formula; space group; theory; result
tetragonal In2MgGeN4; I-42m; DFT-r2SCAN; "Mg-projected mean phonon frequency 314 1/cm; In-projected mean phonon frequency 164 1/cm; Ge-projected mean phonon frequency 268 1/cm; N-projected mean phonon frequency 543 1/cm"
trigonal V5Rb3O14; P31m; DFT-r2SCAN; "Rb-projected mean phonon frequency 76 1/cm; V-projected mean phonon frequency 383 1/cm; O-projected mean phonon frequency 424 1/cm"
cubic SnIrMnTi; F-43m; DFT-r2SCAN; "Ti-projected mean phonon frequency 204 1/cm; Mn-projected mean phonon frequency 163 1/cm; Ir-projected mean phonon frequency 94 1/cm; Sn-projected mean phonon frequency 149 1/cm"
clinopyroxene MgCaGe2O6; -; DFT-r2SCAN; "Ca-projected mean phonon frequency 249 1/cm; Mg-projected mean phonon frequency 281 1/cm; Ge-projected mean phonon frequency 294 1/cm; O-projected mean phonon frequency 468 1/cm"
Na4OsH6; R-3c; DFT-r2SCAN; "Na-projected mean phonon frequency 167 1/cm; Os-projected mean phonon frequency 120 1/cm; H-projected mean phonon frequency 1012 1/cm"
trigonal cobalt(II) fluorosulfate; P-3; r²SCAN+U+rVV10; "Co-projected mean phonon frequency 202 1/cm; S-projected mean phonon frequency 692 1/cm; O-projected mean phonon frequency 530 1/cm; F-projected mean phonon frequency 362 1/cm"
BaHf(PO4)2; P-3; DFT-r2SCAN; "Ba-projected mean phonon frequency 77 1/cm; Hf-projected mean phonon frequency 162 1/cm; P-projected mean phonon frequency 654 1/cm; O-projected mean phonon frequency 496 1/cm"
monoclinic VNaCs2F6; C2/m; r²SCAN+U; "Cs-projected mean phonon frequency 66 1/cm; Na-projected mean phonon frequency 209 1/cm; V-projected mean phonon frequency 323 1/cm; F-projected mean phonon frequency 250 1/cm"
tetragonal In6Ba11O3; I4/mcm; DFT-r2SCAN; "Ba-projected mean phonon frequency 71 1/cm; In-projected mean phonon frequency 77 1/cm; O-projected mean phonon frequency 207 1/cm"
sudovikovite (platinum(IV) selenide); -; r²SCAN+rVV10; "Pt-projected mean phonon frequency 144 1/cm; Se-projected mean phonon frequency 177 1/cm"
triclinic K2CdCr2O8·2H2O; P-1; DFT-r2SCAN; "K-projected mean phonon frequency 126 1/cm; Cd-projected mean phonon frequency 119 1/cm; Cr-projected mean phonon frequency 444 1/cm; O-projected mean phonon frequency 420 1/cm; H-projected mean phonon frequency 1663 1/cm"
monoclinic RhLa2CaO6; P2_1/c; DFT-r2SCAN; "Ca-projected mean phonon frequency 269 1/cm; La-projected mean phonon frequency 121 1/cm; Rh-projected mean phonon frequency 256 1/cm; O-projected mean phonon frequency 377 1/cm"
YGeF7; P21/c; DFT-r2SCAN; "Y-projected mean phonon frequency 199 1/cm; Ge-projected mean phonon frequency 322 1/cm; F-projected mean phonon frequency 326 1/cm"
monoclinic CuLaTe2; P2/m; r²SCAN+rVV10; "La-projected mean phonon frequency 106 1/cm; Cu-projected mean phonon frequency 110 1/cm; Te-projected mean phonon frequency 104 1/cm"
Ba2ZnO3; C2/c; DFT-r2SCAN; "Ba-projected mean phonon frequency 102 1/cm; Zn-projected mean phonon frequency 191 1/cm; O-projected mean phonon frequency 317 1/cm"
monoclinic monostrontium ruthenate; P2_1/m; DFT-r2SCAN; "Sr-projected mean phonon frequency 147 1/cm; Ru-projected mean phonon frequency 252 1/cm; O-projected mean phonon frequency 426 1/cm"
orthorhombic TiCa2O4; Pnma; DFT-r2SCAN; "Ca-projected mean phonon frequency 224 1/cm; Ti-projected mean phonon frequency 382 1/cm; O-projected mean phonon frequency 411 1/cm"
monoclinic KLi2O3H3; P2_1/m; r²SCAN+rVV10; "K-projected mean phonon frequency 118 1/cm; Li-projected mean phonon frequency 468 1/cm; O-projected mean phonon frequency 342 1/cm; H-projected mean phonon frequency 1680 1/cm"
tetragonal HgMgSi2P4; I-4; DFT-r2SCAN; "Mg-projected mean phonon frequency 250 1/cm; Hg-projected mean phonon frequency 63 1/cm; Si-projected mean phonon frequency 350 1/cm; P-projected mean phonon frequency 299 1/cm"
SrSc(BO3)2; R-3; DFT-r2SCAN; "Sr-projected mean phonon frequency 105 1/cm; Sc-projected mean phonon frequency 207 1/cm; B-projected mean phonon frequency 822 1/cm; O-projected mean phonon frequency 434 1/cm"
rhombohedral RuRhSr2O6; R-3; DFT-r2SCAN; "average phonon frequency 309 1/cm; θD (from mean phonon frequency) 594 K; widest gap in the phonon density of states 74 1/cm; zero-point energy (ZPE) 57.6 meV/atom; mass-specific isochoric heat capacity at 298 K 0.425 J/(g K)"
cubic Pd3LaS4; Pm-3n; DFT-r2SCAN; "La-projected mean phonon frequency 106 1/cm; Pd-projected mean phonon frequency 128 1/cm; S-projected mean phonon frequency 270 1/cm"
trigonal Pt2MgBa3O9; P-3m1; DFT-r2SCAN; "average phonon frequency 281 1/cm; θD (from mean phonon frequency) 539 K; widest gap in the phonon density of states 158 1/cm; zero-point energy (ZPE) 52.3 meV/atom; mass-specific isochoric heat capacity at 298 K 0.322 J/(g K)"
Fe2Sc2O7; Fd-3m; r²SCAN+U; "average phonon frequency 336 1/cm; θD (from mean phonon frequency) 644 K; widest gap in the phonon density of states 0 1/cm; zero-point energy (ZPE) 62.4 meV/atom; mass-specific isochoric heat capacity at 298 K 0.690 J/(g K)"
Li4Ga3Si3O12Br; P-43n; DFT-r2SCAN; "Li-projected mean phonon frequency 354 1/cm; Ga-projected mean phonon frequency 256 1/cm; Si-projected mean phonon frequency 594 1/cm; O-projected mean phonon frequency 515 1/cm; Br-projected mean phonon frequency 76 1/cm"
CaMg2ZnF8; Cmmm; DFT-r2SCAN; "Ca-projected mean phonon frequency 254 1/cm; Mg-projected mean phonon frequency 330 1/cm; Zn-projected mean phonon frequency 186 1/cm; F-projected mean phonon frequency 287 1/cm"
rhombohedral Ca3SF3; R-3; DFT-r2SCAN; "Ca-projected mean phonon frequency 198 1/cm; S-projected mean phonon frequency 231 1/cm; F-projected mean phonon frequency 245 1/cm"
monoclinic FeNiS4; P2_1/c; DFT-r2SCAN; "Ni-projected mean phonon frequency 185 1/cm; Fe-projected mean phonon frequency 264 1/cm; S-projected mean phonon frequency 315 1/cm"
trigonal Nb2CrBa3O9; P-3m1; r²SCAN+U; "Ba-projected mean phonon frequency 114 1/cm; Cr-projected mean phonon frequency 286 1/cm; Nb-projected mean phonon frequency 244 1/cm; O-projected mean phonon frequency 391 1/cm"
rhombohedral octalithium plumbate; R-3; DFT-r2SCAN; "Li-projected mean phonon frequency 428 1/cm; Pb-projected mean phonon frequency 139 1/cm; O-projected mean phonon frequency 376 1/cm"
orthorhombic Ta3NaO8; Ibam; DFT-r2SCAN; "Na-projected mean phonon frequency 145 1/cm; Ta-projected mean phonon frequency 183 1/cm; O-projected mean phonon frequency 475 1/cm"
monoclinic Bi2W3O16Te2; C2/c; DFT-r2SCAN; "Bi-projected mean phonon frequency 96 1/cm; W-projected mean phonon frequency 197 1/cm; Te-projected mean phonon frequency 179 1/cm; O-projected mean phonon frequency 440 1/cm"